Simulation summary

wurtzite gallium nitride, interstitial nitrogen, q = 0, S = 1/2, approximate Cs symmetry
functional: HSE06 hybrid DFT
net spin on all the Ga atoms: 0.07 electrons
net spin on all the N atoms: 0.93 electrons

IGZO [P2/m, No. 10], selenium replacing oxygen, Ga/Zn row ordering, q = +3, S = 1/2, O site coordinated by 1 Ga and 3 In (mean 2.15 Å), approximate point group C1
functional: HSE06 hybrid DFT
remark: this charge is never the stable one
net spin on all the Ga atoms: 0.02 electrons
net spin on all the In atoms: 0.04 electrons
net spin on all the O atoms: 0.48 electrons
net spin on all the Se atoms: 0.46 electrons
net spin on all the Zn atoms: 0.00 electrons

beta-gallium oxide, gallium–oxygen divacancy, q = 0, S = 1/2, Ga site (4 O neighbors, d_avg = 1.84 Å) and O site (3 Ga neighbors, d_avg = 1.91 Å), near-Cs symmetry
functional: HSE06 hybrid DFT
net spin on all the Ga atoms: -0.01 electrons
net spin on all the O atoms: 1.01 electrons

cubic gallium phosphide, vacant phosphorus site, q = 0, S = 1/2, approximate Cs symmetry
functional: r2SCAN on HSE06 geometries
remark: this charge is never the stable one
net spin on all the Ga atoms: 0.63 electrons
net spin on all the P atoms: 0.37 electrons